Within DFT-HSE06, the H_i–Pt_Si complex in diamond cubic silicon (charge 0, spin 1/2, about Cs symmetry, nucleus: Si with 4 Si at 2.36 to 2.38 Å, 3.89 Å from the atom with the most spin, mean of 2 alike) (remark: the isotropic part lacks core polarization) is found to have a ²⁹Si HFC A_xx (principal value of smallest magnitude) of -11.9 MHz, a ²⁹Si principal hyperfine coupling constant (intermediate in magnitude) of -12.2 MHz and a ²⁹Si HF tensor principal value A_ii (largest in magnitude) of -20.7 MHz.
Within DFT-HSE06, interstitial Ta in 4H-SiC (space group P63mc) (4H polytype, charge 0, spin 1/2, about C3v symmetry, nucleus: Si with 4 C at 1.87 to 1.89 Å, 3.68 Å from the atom with the most spin, mean of 3 alike) (remark: the isotropic part lacks core polarization) is found to have a ²⁹Si HFC A_xx (principal value of smallest magnitude) of -7.77 MHz, a ²⁹Si principal hyperfine coupling constant (intermediate in magnitude) of -8.04 MHz and a ²⁹Si HF tensor principal value A_ii (largest in magnitude) of -10.6 MHz.